DFT results

Task: estimate the r²SCAN result for Ti2Ir3Al in Cmmm, orthorhombic.
Answer: wavelength at the reflectance minimum 720 nm and reflectivity at the dip 44 %

Q: What does r2SCAN+rVV10 give for Cs3RbZn2Cl8 in P-3m1, trigonal?
A: The effective mass of electrons is 0.43 m_0.

Task: estimate the r²SCAN result for Mo12P7 in P-6, hexagonal.
Answer: average interband ε₂ between 800 and 2500 nm 60

Task: estimate the r²SCAN result for LaSc2Ga6 in P6/mmm, hexagonal.
Answer: average interband ε₂ between 800 and 2500 nm 16

Q: What does r²SCAN give for Ca3MgS4 in P4/mmm, tetragonal?
A: The valence-band separation Ev1 − Ev2 is 0.00 eV.

Task: estimate the GW (G₀W₀@r2SCAN) result for Ca2Ag3RuO6 in C2/m, monoclinic.
Answer: theoretical direct band gap 1.62 eV, QP renormalization factor Z_VBM 0.70 and Z_CBM 0.69

Task: estimate the r2SCAN+rVV10 shifted to the HSE06 gap result for C14H10CuN4O6S2 in P-1, triclinic.
Answer: optical absorption edge at 1 μm⁻¹ (direct transitions only) 3.92 eV, theoretical offset of the absorption onset above the band gap 0.31 eV, optical absorption edge at 10 μm⁻¹ (direct transitions only) 4.84 eV, coefficient of direct absorption for 589 nm light 0.00 per μm and limiting efficiency of a 0.5-micrometre-thick solar cell based on the direct absorption spectrum 0.2 %

Q: What does r2SCAN+rVV10 give for cesium enneachlorodithallate(III) in R-3c, rhombohedral?
A: The effective mass of electrons is 0.64 m_0.

Q: What does r²SCAN give for Pd8Si2As in C2/m, monoclinic?
A: The mean Pd Bader volume is 15.9 Å³, the mean Si Bader volume is 9.9 Å³ and the mean As Bader volume is 14.9 Å³.

Task: estimate the r2SCAN+rVV10 shifted to the HSE06 gap result for KAs4O6I in P6/mmm.
Answer: optical absorption edge at 1 μm⁻¹ (direct transitions only) 4.29 eV, theoretical offset of the absorption onset above the band gap 0.65 eV, optical absorption edge at 10 μm⁻¹ (direct transitions only) 4.36 eV, coefficient of direct absorption for 589 nm light 0.00 per μm and limiting efficiency of a 0.5-micrometre-thick solar cell based on the direct absorption spectrum 0.0 %

Task: estimate the r²SCAN result for YTiSn in P4/nmm.
Answer: magnetic moment per atom 0.20 μ_B/atom

Q: What does r²SCAN give for Ni13Ir3 in Amm2, orthorhombic (remark: metallic, and in good metals electrons carry most of the heat)?
A: The Pugh's ratio B/G is 2.16, the longitudinal wave velocity is 5.57 km/s, the sound velocity vT (shear mode) is 2.98 km/s, the vm is 3.33 km/s, the Debye temp. is 441 K and the lower limit of lattice thermal conductivity is 1.3 W/(m K).

Task: estimate the r²SCAN result for La2Mg17 in R-3m, rhombohedral.
Answer: shear modulus 31.6 GPa, elastic modulus 75.1 GPa, transverse contraction ratio 0.19, density 2.44 g/cm^3, inverse volume compressibility 40.1 GPa and AU 0.04

Q: What does r²SCAN give for La2Rh3PdSn2 in P3m1, trigonal?
A: The volume-normalised absorption cross-section of a small spherical particle in water over 400–700 nm is 20 μm²/μm³ and the volume-normalised absorption cross-section of a small spherical particle in water over 700–1350 nm is 7.0 μm²/μm³.

Task: estimate the r²SCAN result for ScCoB2 in Pnma, orthorhombic.
Answer: average interband ε₂ between 800 and 2500 nm 28

Task: estimate the r²SCAN result for VPdB in Cmcm.
Answer: mean V Bader volume 8.6 Å³, mean Pd Bader volume 16.5 Å³ and mean B Bader volume 8.1 Å³

Q: What does r²SCAN give for CaCd2 in Imma, orthorhombic?
A: The 4d orbital population per Cd atom (occupied states) is 10 and the cadmium 4d band centre (filled states only, Fermi level at zero) is -9.05 eV.

Q: What does r²SCAN give for Sr2HfIrO6 in Fm-3m, cubic?
A: The mean Ir spin magnetic moment including the spin polarization it induces is 0.99 μ_B.

Q: What does r²SCAN give for Sr2ZnIn3 in Cm, monoclinic?
A: The average Sr Bader charge is 1.33 e, the average Zn Bader charge is -0.50 e and the average In Bader charge is -0.72 e.

Q: What does r²SCAN give for Sr2SnGe in Amm2?
A: The formation energy from the elements is -0.74 eV atom⁻¹.

Q: What does r²SCAN give for TiNiB in Cmcm, orthorhombic?
A: The magnitude of e²qQ/h at the Ni site is 17.2 MHz, the highest zero-field quadrupole resonance frequency of the Ni nuclei is 8.58 MHz, the boron electric field gradient (Vzz) is -0.25 ×10²¹ V/m², the B quadrupolar asymmetry parameter ηQ is 0.90, the magnitude of e²qQ/h at the B site is 0.241 MHz and the highest zero-field quadrupole resonance frequency of the B nuclei is 0.136 MHz.

Task: estimate the r²SCAN result for ScZrN in P3m1.
Answer: bulk modulus 122 GPa

Q: What does r2SCAN+rVV10 shifted to the HSE06 gap give for C18H32CdN6O8 in C2, monoclinic?
A: The refractive index n (λ → ∞) is 1.57, the high-frequency dielectric constant ε∞ is 2.48, the n(589 nm) is 1.59, the birefringence in the long-wavelength limit is 0.051, the optical birefringence at 589 nm is 0.052 and the Abbe number Vd is 54.

Task: estimate the r²SCAN result for Ni6SnSb in P4/mmm, tetragonal.
Answer: formation energy from the elements -0.12 eV atom⁻¹